First-principles data

r2SCAN+rVV10 gives CoSe2 (R-3m) a magnetic moment of 0.00 Bohr magnetons per atom. r2SCAN gives rhombohedral CaAg4O3 (R-3m, no. 166) (remark: the magnetic order is undecided) a magnetic moment of 0.05 Bohr magnetons per atom. r2SCAN gives tetragonal Nb4V12SiB9 (P4/mcc, no. 124) a magnetic moment of 0.00 Bohr magnetons per atom. r2SCAN gives trigonal silver indium disulfide (P3m1, no. 156) a magnetic moment of 0.00 Bohr magnetons per atom. r2SCAN predicts that monoclinic TiGa2Sn2 (P2, no. 3) has a magnetic moment of 0.00 Bohr magnetons per atom. r2SCAN+U predicts that Ti3Ru2Ir3Si2O20 (Cmm2) (remark: the magnetic order is undecided) has a magnetic moment of 0.05 Bohr magnetons per atom. HSE06+D3 predicts that triclinic ScSn2SbS6 (P1, no. 1) has a magnetic moment of 0.00 Bohr magnetons per atom. r2SCAN predicts that rhombohedral barium zirconium borate (R-3, no. 148) has a magnetic moment of 0.00 Bohr magnetons per atom. r2SCAN+rVV10 predicts that cubic SnRu2Se4 (Fd-3m, no. 227) has a magnetic moment of 0.00 Bohr magnetons per atom. r2SCAN+rVV10 gives orthorhombic Cu4Bi2O (Amm2, no. 38) a magnetic moment of 0.00 Bohr magnetons per atom. r2SCAN gives FeCo4Ga3 (P4/mmm) a magnetic moment of 0.00 Bohr magnetons per atom. r2SCAN gives tetragonal CaGa5Si3 (P4/nmm, no. 129) a magnetic moment of 0.00 Bohr magnetons per atom. r2SCANh gives tetragonal FeIn2Th4RuAs2O10 (P-4m2, no. 115) (remark: the magnetic order is undecided) a magnetic moment of 0.00 Bohr magnetons per atom. r2SCAN gives cubic Lu3GaC (Pm-3m, no. 221) a magnetic moment of 0.00 Bohr magnetons per atom. r2SCAN+rVV10 gives cubic ScNiAs (F-43m, no. 216) a magnetic moment of 0.00 Bohr magnetons per atom. r2SCAN predicts that tetragonal Li6Mn2ON2S (P4bm, no. 100) has a magnetic moment of 0.00 Bohr magnetons per atom.